Task: estimate the harmonic transition-state theory on optB88-vdW//rev-vdW-DF2 result for the reaction Al(CH3)2* + RuOF4* → Al(CH3)2F* + RuOF3* on Ru(0001) (remark: the same calculation in rev-vdW-DF2 missed its lab check on barriers; no saddle, as the path falls straight to the products; a reactant or product has no intact minimum; further bonds break past the saddle).
Answer: log10 of the forward rate constant in s⁻¹ (200 °C, per site at unit coverages) 13.0, log10 of the forward rate constant in s⁻¹ (300 °C, per site at unit coverages) 13.1 and log10 of the forward rate constant in s⁻¹ (400 °C, per site at unit coverages) 13.1

Q: What does harmonic transition-state theory on RPBE//rev-vdW-DF2 give for the reaction CHNC* → CH* + CN* on Si-terminated IrSi(011) (axes b < a < c)?
A: The log10 of the forward rate constant in s⁻¹ (200 °C) is 1.2, the log10 of the forward rate constant in s⁻¹ (300 °C) is 3.3, the log10 of the forward rate constant in s⁻¹ (400 °C) is 4.7 and the log10 of the backward rate constant in s⁻¹ (300 °C, per site at unit coverages) is 7.2.

Q: What does harmonic transition-state theory on optB88-vdW//rev-vdW-DF2 give for the reaction Ir(MeCp)(chd)* → Ir(cyclo[C(CH2)CHCHCHCH])(chd)* + H* on Ir(111) precovered with 7.4 O per nm² (1.61 nm² cell, chd: 1,3-cyclohexadiene) (remark: the same calculation in rev-vdW-DF2 missed its lab check on clean surfaces' barriers; an adsorbed state may be short-lived; the barrier may be too high, as the path starts above the reactants' lowest state; may be too fast, as any rise to the separated fragments isn't counted)?
A: The log10 of the forward rate constant in s⁻¹ (200 °C) is 0.3, the log10 of the forward rate constant in s⁻¹ (300 °C) is 2.5 and the log10 of the forward rate constant in s⁻¹ (400 °C) is 4.1.

Q: What does harmonic transition-state theory on r2SCAN+rVV10//rev-vdW-DF2 give for the reaction RhCp(CO)2* → Rh(CO)2* + (Cp)* on Rh(211) (remark: the same calculation in rev-vdW-DF2 missed its lab check on barriers; a bond is so stretched that an adsorbate may be little more than its pieces; it probably has a faster way to split; no saddle was found on the path; the slab's lower magnetic state isn't used)?
A: The log10 of the forward rate constant in s⁻¹ (200 °C) is 10.1, the log10 of the forward rate constant in s⁻¹ (300 °C) is 10.9 and the log10 of the forward rate constant in s⁻¹ (400 °C) is 11.5.

Task: estimate the harmonic transition-state theory on rev-vdW-DF2 result for N–O bond scission of NO* to N* + O* over the Al termination of Al₃Ta(110) (remark: this method missed its lab check on barriers).
Answer: log10 of the forward rate constant in s⁻¹ (200 °C) 10.8, log10 of the forward rate constant in s⁻¹ (300 °C) 11.2, log10 of the forward rate constant in s⁻¹ (400 °C) 11.5 and log10 of the backward rate constant in s⁻¹ (300 °C, per site at unit coverages) -16.7

Task: estimate the harmonic transition-state theory on optB88-vdW//rev-vdW-DF2 result for the reaction CH3NHC* → CH2NHC* + H* on Ni-terminated δ-Ni2Si(100) (axes b < a < c) (remark: the same calculation in rev-vdW-DF2 missed its lab check on barriers).
Answer: log10 of the forward rate constant in s⁻¹ (200 °C) 3.0, log10 of the forward rate constant in s⁻¹ (300 °C) 4.7, log10 of the forward rate constant in s⁻¹ (400 °C) 5.9 and log10 of the backward rate constant in s⁻¹ (300 °C, per site at unit coverages) 10.0

Q: What does harmonic transition-state theory on optB88-vdW//rev-vdW-DF2 give for BHCl* dissociation to BH* + Cl* at the (110) surface of tungsten (remark: the same calculation in rev-vdW-DF2 missed its lab check on barriers)?
A: The log10 of the forward rate constant in s⁻¹ (200 °C) is 7.9, the log10 of the forward rate constant in s⁻¹ (300 °C) is 8.7, the log10 of the forward rate constant in s⁻¹ (400 °C) is 9.2 and the log10 of the backward rate constant in s⁻¹ (300 °C, per site at unit coverages) is 2.0.

Task: estimate the harmonic transition-state theory on optB88-vdW//rev-vdW-DF2 result for the reaction N2H4* + O* → NH2NH* + OH* on Mo(321) (remark: the same calculation in rev-vdW-DF2 missed its lab check on barriers; the barrier may be too low, as DFT didn't follow the whole path).
Answer: log10 of the forward rate constant in s⁻¹ (200 °C, per site at unit coverages) 9.0, log10 of the forward rate constant in s⁻¹ (300 °C, per site at unit coverages) 9.6, log10 of the forward rate constant in s⁻¹ (400 °C, per site at unit coverages) 10.0 and log10 of the backward rate constant in s⁻¹ (300 °C, per site at unit coverages) 6.3